First-principles data

ScZrCo2In (Cmmm), at 5 GPa
functional: DFT-PBE
density of states within about 0.2 eV of the Fermi level: 1.030 states/eV per atom

Ta2IrCo5 (Amm2)
functional: DFT-r2SCAN
density of states within about 0.2 eV of the Fermi level: 0.739 states/eV per atom